Calculated properties

β-Si3N4(10-10) with a mixed termination of 4.5 NH2 nm⁻² and 4.5 NH nm⁻², etch step (*N)3SiF + HF(g) → (*N)2SiF2 + *NH (HF breaking the Si-N back bond, with a neighbouring group of the surface as the proton's relay), simulation box with 1.32 nm² in-plane area by r2SCAN+rVV10 (remark: charges from the smooth valence density) => total Bader charge of the atoms that came from the gas (with the products adsorbed) -0.42 e
clean (-111) face of m-HfO2, reaction GaMe3 → GaMe2* + Me* (dissociative adsorption), simulation box cross-sectional area: 1.31 nm2 by r2SCAN+rVV10 (remark: charges from the smooth valence density) => total Bader charge of the atoms that came from the gas (with the products adsorbed) 0.10 e
clean GaAs(110), etch step *AsH + HBr(g) → Br (on 1 Ga) + *AsH-H (HBr splitting its H-Br bond; once the site has reacted with 1 HBr), simulation box with 1.35 nm² in-plane area by r2SCAN+rVV10 (remark: charges from the smooth valence density) => total Bader charge of the atoms that came from the gas (after the step, with any gaseous product gone) -0.74 e
single sheet of h-BN, reaction H2O → OH* + H* (dissociative adsorption), simulation box cross-sectional area: 1.35 nm2 by r2SCAN+rVV10 (remark: charges from the smooth valence density) => total Bader charge of the atoms that came from the gas (at the transition state) -0.15 e, total Bader charge of the atoms that came from the gas (with the products adsorbed) -0.32 e